DFT results

ScAu in Pm-3m, (110) surface / r2SCAN / surface energy per unit area: 1.22 J m-2